Simulation summary

crystal; method; remark; work of separation [J/m^2]
orthorhombic SrSn(010) on cubic MgO(100); r2SCAN+rVV10; this method failed a lab check: work of separation; 0.465